Calculated properties

## TiMoN (Pmn2<sub>1</sub>, no. 31)
r2SCAN+SOC results
density of states within about 0.2 eV of the Fermi level: 0.504 states/eV per atom